Computed values

G₀W₀@r2SCAN predicts that NSi3Ta5 [P63/mcm, No. 193] (start: r²SCAN) has a Z(EF) from r2SCAN-based G0W0 of 0.74, a G0W0 band narrowing at the Fermi level (r2SCAN starting point) of -1 % and a r2SCAN+G0W0 occupied QP bandwidth of 12.05 eV.

G₀W₀@r2SCAN gives MoSi2-type HfPd2 (start: r²SCAN) a Z(EF) from r2SCAN-based G0W0 of 0.73, a G0W0 band narrowing at the Fermi level (r2SCAN starting point) of 1 % and a r2SCAN+G0W0 occupied QP bandwidth of 7.69 eV.

G₀W₀@r2SCAN predicts that AsTe5Zr4 [P3m1, No. 156] (start: r²SCAN) has a Z(EF) from r2SCAN-based G0W0 of 0.696, a G0W0 band narrowing at the Fermi level (r2SCAN starting point) of -3 % and a r2SCAN+G0W0 occupied QP bandwidth of 6.43 eV.

G₀W₀@r2SCAN gives OsTa2W [Fm-3m, No. 225] (start: r²SCAN) a Z(EF) from r2SCAN-based G0W0 of 0.74, a G0W0 band narrowing at the Fermi level (r2SCAN starting point) of -1 % and a r2SCAN+G0W0 occupied QP bandwidth of 9.30 eV.

G₀W₀@r2SCAN gives Sc5Se4Si [I4/m, No. 87] (start: r²SCAN) a Z(EF) from r2SCAN-based G0W0 of 0.65, a G0W0 band narrowing at the Fermi level (r2SCAN starting point) of -4 % and a r2SCAN+G0W0 occupied QP bandwidth of 2.70 eV.

G₀W₀@r2SCAN predicts that GaNTi3 [Cmcm, No. 63] (start: r²SCAN) has a Z(EF) from r2SCAN-based G0W0 of 0.66, a G0W0 band narrowing at the Fermi level (r2SCAN starting point) of 0.00 % and a r2SCAN+G0W0 occupied QP bandwidth of 8.88 eV.

G₀W₀@r2SCAN gives ZrGe [Pnma] (start: r²SCAN) a Z(EF) from r2SCAN-based G0W0 of 0.73, a G0W0 band narrowing at the Fermi level (r2SCAN starting point) of 0.00 % and a r2SCAN+G0W0 occupied QP bandwidth of 5.68 eV.

G₀W₀@r2SCAN gives Cs2Sb3Te6 [C2/m, No. 12] (start: r²SCAN) a Z(EF) from r2SCAN-based G0W0 of 0.663, a G0W0 band narrowing at the Fermi level (r2SCAN starting point) of -4 % and a r2SCAN+G0W0 occupied QP bandwidth of 5.07 eV.

G₀W₀@r2SCAN gives FeB-type TiSi [Pnma] (start: r²SCAN) a Z(EF) from r2SCAN-based G0W0 of 0.67, a G0W0 band narrowing at the Fermi level (r2SCAN starting point) of 0.00 % and a r2SCAN+G0W0 occupied QP bandwidth of 6.16 eV.

G₀W₀@r2SCAN gives Heusler AlCu2Ti (start: r²SCAN) a Z(EF) from r2SCAN-based G0W0 of 0.65, a G0W0 band narrowing at the Fermi level (r2SCAN starting point) of 4 % and a r2SCAN+G0W0 occupied QP bandwidth of 10.29 eV.

G₀W₀@r2SCAN predicts that InMg2Sr3 [P-3m1, No. 164] (start: r²SCAN) has a Z(EF) from r2SCAN-based G0W0 of 0.68, a G0W0 band narrowing at the Fermi level (r2SCAN starting point) of 4 % and a r2SCAN+G0W0 occupied QP bandwidth of 4.27 eV.